Calculations on the reaction HCOOH* → HCO* + OH* on Ru(10-15) precovered with 2.4 Me-amd per nm² (1.69 nm² cell, Me-amd: N,N'-dimethylacetamidinate) with r²SCAN+rVV10//rev-vdW-DF2 (remark: the same calculation in rev-vdW-DF2 missed its lab check on clean surfaces' barriers; any barrier to entering the layer is left out) yield a transition-state energy referenced to the vapor-phase reactant of -0.79 eV.